1. TiTa4S10 in C2/m, (001) surface: r²SCAN (remark: on (001), O next to Ta, H to S) H<sub>2</sub>O dissociation barrier starting from the gas-phase molecule at the r2SCAN level 2.24 eV, energy barrier for H<sub>2</sub>O dissociation from the molecularly adsorbed state (r²SCAN) 2.33 eV, transition-state energy E<sub>TS</sub> for dissociative adsorption of H<sub>2</sub>O (r²SCAN) 2.235 eV, r2SCAN dissociative adsorption energy of H<sub>2</sub>O (adjacent fragments) 2.17 eV